Simulation summary

| compound | symmetry | theory | calculated E_gap [eV] |
|---|---|---|---|
| TiTa3W4 | Immm, orthorhombic | r2SCAN | 0.00 |
| HgGeAsBr | P3m1, trigonal | HSE06 | 1.78 |
| Cs2RbTlI4 | P2/m, monoclinic | HSE06 | 4.22 |
| Fe15GaGe4 | P4/mmm | r2SCAN | 0.00 |
| KAg2PSe3S | Cm, monoclinic | HSE06 | 1.48 |
| Nb2WO7F | Cmmm, orthorhombic | HSE06 | 0.16 |
| Ac3O4Br | Cmcm | HSE06 | 4.27 |
| CsCo2ScCl8 | C2/m, monoclinic | HSE06 | 4.22 |